- InGaZnO4 (space group P2/m, No. 10), Zn_Ga–Zn_Ga, Ga and Zn ordered in rows, charge 0, spin 1, about C2h symmetry, nucleus: Ga with 5 O at 1.86 to 2.20 Å, 3.8 Å from the atom with the most spin, mean of 4 alike: r2SCAN on HSE06 geometries quadrupole coupling eQVzz/h of ⁶⁹Ga 12.7 MHz, net spin on the atom (in its Voronoi cell) 0.000 electrons